First-principles data

Mg5Ni [P-62m], Sn substituting for Mg (next to 10 Mg and 2 Ni), 1 in 30 / r2SCAN+rVV10 / N(E) within ~0.4 eV of E$_F$ 0.388 states/eV per atom
SrNi$_4$Cu$_8$ [I4/mmm, no. 139], cobalt-for-copper substitution (Co$_{Cu}$) (9-fold site), Co doping level: 3.12% / DFT-PBEsol / N(E) within ~0.4 eV of E$_F$ 0.671 states/eV per atom / spin polarisation near the Fermi level -10.31 % / maximum spin magnetic moment on a single atom 1.476 μ_B
TaNbO5 [P21/m] / DFT (r2SCAN) / smallest interatomic separation 1.788 Å
Ac$_2$S$_2$Te (11$\bar{2}$0) surface [P$\bar{3}$m1, no. 164], t$_{film}$ = 4.8 Å / hybrid DFT (HSE06) / IP 5.17 eV
Pd$_3$Ni$_5$ [R$\bar{3}$m, no. 166], manganese-for-nickel substitution (Mn$_{Ni}$) (next to 12 Ni), Mn doping level: 20% / DFT (r2SCAN) / N(E) within ~0.4 eV of E$_F$ 0.765 states/eV per atom / spin polarisation near the Fermi level -56.21 % / total spin magnetic moment of the cell 7.644 μ_B / maximum spin magnetic moment on a single atom 3.569 μ_B
Ti$_2$RuSi$_2$ [P4/mbm, no. 127] / DFT (r2SCAN) / formation energy -0.84 eV/atom
Au$_2$In$_2$BiSb [P$\bar{4}$m2, no. 115] / DFT-PBEsol / N(E) within ~0.4 eV of E$_F$ 0.358 states/eV per atom
AgBS$_2$ (001) surface [C2/c, no. 15], t$_{film}$ = 11.6 Å / HSEsol / IP 6.62 eV
Ag5SnSe6 [C2/m], (010) surface, 11.6 Å film / DFT (r2SCAN) / work function 5.03 eV
LaAgInGa [F-43m], (110) surface, 7.5 Å film / HSE12+SOC (remark: doubtful: it includes the strain energy of another functional's geometry) / γ$_{surf}$ 0.77 J/m^2
Ag$_3$NbSe$_2$Te$_2$ [Cmm2, no. 35], cadmium-for-silver substitution (Cd$_{Ag}$) (site 2 of 2), 1-in-12 replacement / SevenNet-0+D3(BJ) (machine-learned potential) / ΔE$_{sub}$ -0.62 eV
VMo3 [Fm-3m], (110) surface, 6.5 Å film / HISS / work function 4.78 eV
BeTl$_2$GeTe$_4$ (001) surface [I$\bar{4}$2m, no. 121], t$_{film}$ = 9.8 Å / hybrid DFT (HSE06) / IP 5.12 eV
TaTi$_5$O$_{12}$ [C2/m, no. 12], sulfur-for-oxygen substitution (S$_{O}$) (site 2 of 5), 1-in-24 replacement / DFT (r2SCAN) / a-axis length 8.998 Å / unit-cell parameter b 6.554 Å / lattice constant c 7.393 Å / average distance from the dopant site to its 3 nearest neighbors 2.309 Å / change in cell volume per atom 3.365 %
La$_3$Rh$_2$In$_3$ [C2/m, no. 12] / hybrid DFT (HSE06) / N(E) within ~0.2 eV of E$_F$ 0.401 states/eV per atom
FeCuGe$_4$ [Fmmm, no. 69], chromium-for-iron substitution (Cr$_{Fe}$), 1-in-4 replacement / DFT (r2SCAN) / a-axis length 8.404 Å / unit-cell parameter b 8.390 Å / lattice constant c 10.09 Å / average distance from the dopant site to its 10 nearest neighbors 2.520 Å / change in cell volume per atom 1.325 %
Ru$_2$Co$_2$Cu$_4$Al$_7$Cd [I4mm, no. 107], distant pair / AM05 / N(E) within ~0.4 eV of E$_F$ 0.345 states/eV per atom
ZrPbO$_4$ (110) surface [I4$_1$md, no. 109], t$_{film}$ = 4.9 Å / TASK / electron affinity 5.63 eV
Ti$_3$Zn$_2$O [P4$_1$32, no. 213] / DFT (r2SCAN) / formation energy -1.15 eV/atom
RuAsSe (100) surface [P2$_1$, no. 4], t$_{film}$ = 11.2 Å / DFT-PBEsol / electron affinity 5.01 eV
Ga-III [I4/mmm], (110) surface, 10.0 Å film / r2SCAN+rVV10 / γ$_{surf}$ 0.80 J/m^2; vs lab value: Ga (Cmce): mean surface energy = 0.77 J/m² (293 K)
CsAlTe3 [P21/c], neutral Te-on-Al antisite, 40-atom cell, from the pure elements / DFT (r2SCAN) (remark: doubtful: it includes the strain energy of another functional's geometry) / formation enthalpy 3.32 eV
Al$_2$Se$_5$ [C2/m, no. 12], neutral selenium vacancy (V$_{Se}$) (3-fold site), 42 atoms per supercell / M06 (remark: doubtful: the cell's symmetry or starting geometry may have kept it from a lower structure) / calculated maximum gap around the Fermi energy 2.922 eV / calculated energy gap between occupied and unoccupied states 2.922 eV
Zr$_3$NbS$_8$ [R$\bar{3}$m, no. 166], nanosheet, 1L / rVV10 / formation energy -1.44 eV/atom